rhombohedral CaNbO$_{3}$ in R3c, no. 161, Fe incorporated on the Ca sublattice, 1 in 6 | HSE06 hybrid DFT (remark: doubtful) | net spin magnetic moment per cell 2.852 μB
hexagonal magnesium boronitride in P6$_{3}$/mmc, no. 194, vanadium incorporated on the Mg sublattice (3-fold site), 1 in 24 | r²SCAN+rVV10 (remark: doubtful: the moment doesn't fit the electron count, so bands are partly filled on this k-mesh) | net spin magnetic moment per cell 2.875 μB | maximum atom-resolved spin moment 1.883 μB
monoclinic rubidium copper trichloride in C2/c, no. 15, neutral vacant Rb site, 40-atom cell | r²SCAN+D3(BJ) (remark: doubtful: the moment doesn't fit the electron count, so bands are partly filled on this k-mesh) | net spin magnetic moment per cell 7.726 μB | maximum atom-resolved spin moment 0.669 μB
monoclinic Ge$_{9}$Si$_{5}$ in Cm, no. 8, neutral vacant Ge site (site 1 of 9), 42-atom cell | r²SCAN+rVV10 (remark: doubtful: the moment doesn't fit the electron count, so bands are partly filled on this k-mesh) | net spin magnetic moment per cell 1.104 μB | maximum atom-resolved spin moment 0.153 μB